At the DFT (LDA) level, YAlSi in P31m shows a N(E) within ~0.4 eV of EF of 0.418 states/eV per atom.
At the r²SCAN+SOC level, an Y2InN(110) slab in Cmcm (d_slab = 10.3 Å) shows a N(E) within ~0.2 eV of EF of 0.625 states/eV per atom.
According to DFT-r2SCAN, a neutral N interstitial in Sc2GaAlN4 in I-4 (32-atom cell, from the pure elements) has an E_form of 2.6 eV.
According to DFT-PBEsol, a La4Ga2Al(10-11) slab in R-3m (d_slab = 8.8 Å) has a N(E) within ~0.2 eV of EF of 0.778 states/eV per atom.
At the rVV10 level, NbWSSe3 in Pmn2_1 shows a B0 of 50 GPa.
According to DFT (LDA), an Ir2Zn2B(100) slab in P4/mbm (d_slab = 5.7 Å) (remark: doubtful: it includes the strain energy of another functional's geometry) has a surface energy σ of 3.1 J/m2.
According to DFT-PBEsol, a TaRuFeAl(110) slab in F-43m (d_slab = 8.5 Å) has a highest spin moment of any atom of 0.983 μB.
According to DFT-HSE06, ordered PbS0.5Se0.25Te0.25 in Pm has a calculated maximum bandgap in the neighbourhood of the Fermi energy of 0.682 eV and a calculated E_LUMO − E_HOMO of 0.682 eV.
According to WC, ordered InTe0.5S0.5 in Pmn2_1 has a harmonic average of the effective mass of holes over crystal directions of 0.410 m_0.
At the DFT-HSE06 level, Cs2GeF2Br2Cl2 in Fmmm shows an enthalpy of formation of -1.9 eV/atom.
At the PET-OMat-S (machine-learned potential) level, neutral Mg(Au) in BaMgAuZn in R3m (vs. pure elements, 32 atoms/cell) shows an E_form of 1.7 eV.
At the DFT-PBEsol level, the (110) surface of Hf5Fe4Al in P4/mmm (8.8 Å film) shows a net magnetic moment μ of 0.1 μB per atom.
According to DFT-r2SCAN, Co(Ni) in MgNi2 in Fd-3m (substitution level 1/16) (remark: doubtful) has an energy of substitution of 0.3 eV.
According to AM05, a MgPb3S2Se2(10-10) slab in R-3m (d_slab = 5.9 Å) has a conduction band minimum below the vacuum level of 3.8 eV.
According to DFT-PBEsol, neutral Pd(Sc) (12-fold site) in Sc5Pd2Au in I4/mcm (vs. pure elements, 32 atoms/cell) has an E_form of -0.3 eV.
At the DFT-PBEsol level, Rb substituting for Cs (18-fold site) in Cs2PdBi2 in C2/c (1 in 12) shows an energy of substitution of 0.2 eV.
At the HSEsol level, As(Sn) in V3Sn in P4/mmm (substitution level 1/8) shows a N(E) within ~0.4 eV of EF of 0.628 states/eV per atom.
According to DFT (LDA), a Rh3Pt(0001) slab in P6_3/mmc (d_slab = 4.4 Å) (remark: doubtful) has a N(E) within ~0.2 eV of EF of 1.762 states/eV per atom.
At the DFT-r2SCAN level, Se(Te) in bismuth oxytelluride in I4/mmm (substitution level 1/5) shows a calculated maximum bandgap in the neighbourhood of the Fermi energy of 0.306 eV and a calculated E_LUMO − E_HOMO of 0.306 eV.
At the DFT-r2SCAN level, BaPd2PAs in I4/mmm shows a N(E) within ~0.4 eV of EF of 0.376 states/eV per atom.
At the DFT-HSE06 level, Zn(Ge) in β-molybdenum digermanide (substitution level 1/18) (remark: doubtful: it includes the strain energy of another functional's geometry) shows an energy of substitution of 0.7 eV.
At the SOGGA level, Sc3Ir2Ga4 in C2/m shows a N(E) within ~0.2 eV of EF of 0.500 states/eV per atom.
According to vdW-DF3-opt1, neutral V(N) in Hf2CN in R3m (28-atom supercell) has a N(E) within ~0.4 eV of EF of 0.410 states/eV per atom.
According to DFT-r2SCAN, a UNi2P2(100) slab in I4/mmm (d_slab = 3.7 Å) has a WF of 4.7 eV.
According to DFT-HSE06, a (101) thin film of Ca5Ag4Zn (approximately 7 Å thick, {510} in cubic notation) has a WF of 3.2 eV.
According to Stillinger-Weber (force field), ordered Cd0.75Zn0.25S0.5Te0.5 in P3m1 has an arithmetic mean of the Voigt and Reuss shear moduli of 27.50 GPa, an aggregate Young's modulus Y (VRH) of 70.46 GPa, a C11 of 87.98 GPa, a C12 of 34.50 GPa, a C13 of 34.54 GPa and a C33 of 100.5 GPa.
According to DFT-PBEsol, a HfTaSi(100) slab in P4/nmm (d_slab = 9.5 Å) has a N(E) within ~0.2 eV of EF of 0.800 states/eV per atom.
According to SevenNet-l3i5 (machine-learned potential), LaO2 in P-1 has an enthalpy of formation of -2.9 eV/atom.
According to DFT-HSE06, a (10-10) thin film of Mg2Eu (roughly 11 Å in thickness, outermost Eu sites occupied by Y) has a calculated band gap of 0.0 eV.
According to WC, Cr(V) in cubic trivanadium silicide (x_Cr = 16.7%) has a N(E) within ~0.4 eV of EF of 1.145 states/eV per atom.
According to DFT-r2SCAN, an ordered In0.5Al0.5P0.5As0.5(100) slab in Pmn2_1 (d_slab = 4.1 Å) has an ionization potential (IP) of 5.8 eV.
At the DFT-r2SCAN level, Cl substituting for Se in Y8SiSe3S4 in R-3m (1 in 6) shows an energy of substitution of 1.0 eV.